First-principles data

W2S3Se (Pc), sheet, 1 layer; HSE06+D3; calculated direct gap Eg,dir: 2.376 eV